DFT results

When O40 Pd1 Ti16 V7 [P-1] is calculated with DFT-HSE06, the volume is 10.7 Å³/atom. When Cu1 K1 Te3 Zr1 [Cmcm] is calculated with r2SCAN+rVV10, the formation energy is -0.95 eV/atom. We ran DFT-r2SCAN on Hf3 La2 Mo11 O144 Y68 [P1] and found that its volume is 13.5 Å³/atom. When a (010) slab of Al2 B9 Fe9 [Cmcm] is calculated with DFT-r2SCAN, the surface energy is 2.22 J/m2. We ran a learned potential, harmonic, on a structure that the potential relaxed and DFT didn't on Ca8 Cu7 F32 Pb1 [Cmmm] (element: Pb) and found that its lowest optical phonon at Γ (negative if imaginary) by a learned potential is 35 cm⁻¹, its highest phonon at Γ without the LO shift by a learned potential is 532 cm⁻¹, its lowest phonon among the waves that double the cell (negative if imaginary) by a learned potential is 26 cm⁻¹, its most imaginary phonon (negative, or 0 if there is none) by a learned potential is 0 cm⁻¹, its top of the phonon spectrum by a learned potential is 557 cm⁻¹ and its mean phonon frequency by a learned potential is 264 cm⁻¹. When CrO$_{3}$ (chromium trioxide) [Ama2] is calculated with r2SCAN+rVV10, the magnetic moment is 0.00 μB/atom. When Ti2O3 [Immm] is calculated with DFT-r2SCAN, the magnetic moment is 0.00 μB/atom. When O6 Th1 Zr2 [P-1] is calculated with DFT-r2SCAN, the magnetic moment is 0.00 μB/atom. We ran G0W0@r2SCAN on Al3 Rb1 Sb2 Te2 [I-4m2] and found that its calculated band gap by G0W0 is 2.32 eV. We ran r2SCAN+rVV10 on FeIn15P16 [I-43m] and found that its magnetic moment is 0.00 μB/atom. When the (31-1) surface of Sr2CoTaO6 [Cm] is calculated with DFT-r2SCAN, the surface energy is 1.09 J/m2. When As2 Ni4 Zr1 [P4$_{2}$/mnm] is calculated with DFT-r2SCAN, the bulk modulus is 187 GPa. When Cd4 S5 Zn1 [R3m] is calculated with DFT-r2SCAN, the volume is 24.1 Å³/atom. When Al2 Mn1 Ru1 [Fm-3m] is calculated with DFT-r2SCAN (remark: the magnetic order is undecided), the magnetic moment is 0.84 μB/atom. When Ca2 O10 Pb1 Si2 Sn1 [P-1] is calculated with DFT-r2SCAN, the density is 5.11 g/cm³, the energy above competing phases is 13 meV/atom and the cohesive energy is 5.54 eV/atom. When Si4B2O11 [P-1] is calculated with r2SCAN+rVV10, the shear modulus is 17 GPa and the Young's modulus is 44 GPa.